DFT results

r2SCAN+U+rVV10 run on InCrCl6 (C2), at 600 K finished: cubic force at classical thermal amplitudes (% of harmonic) = 26, four-phonon percentage of the total scattering rate of heat-carrying phonons = 19, 100 × κC/(κP + κC) = 9
r2SCAN+rVV10 run on cesium gallium sulfide (CsGa3S5) (P2_1/c, No. 14), for T = 300 K finished: lattice thermal conductivity κL = 0.98 W/mK, lattice thermal conductivity without isotope scattering = 0.98 W/mK, lattice thermal conductivity at a crystallite size of 100 nm = 0.75 W/mK, thermal diffusivity α (lattice only) = 0.68 mm²/s, heat capacity at constant volume (Cv) = 1.43 MJ/(m³ K), heat-capacity-weighted anharmonic phonon linewidth as a percentage of frequency = 1.9
HSE06+SOC run on Zn6VO4(PO4)3 (P1, No. 1), hole-type charge carriers (remark: The holes are so heavy that they may hop rather than move in bands, which the calculation assumes) finished: absolute Seebeck coefficient S(T = 600 K) at doping level N = 1e+18 cm⁻³ = 789 μV/K, absolute Seebeck coefficient S(T = 600 K) at doping level N = 1e+19 cm⁻³ = 590 μV/K, absolute Seebeck coefficient S(T = 600 K) at doping level N = 1e+20 cm⁻³ = 392 μV/K, absolute Seebeck coefficient S(T = 600 K) at doping level N = 1e+21 cm⁻³ = 197 μV/K
r2SCAN+U run on NiAs2O6 (P-31m, No. 162), for T = 600 K finished: cutoff frequency for 50% of the phonon heat transport = 107 cm-1, cutoff frequency for 90% of the phonon heat transport = 317 cm-1